Simulation summary

* Hf3Co8Ga(0001) in R3m: PET-MAD machine learning force field (MLFF) energy of nondissociative H2O adsorption at MLFF-relaxed geometries -0.37 eV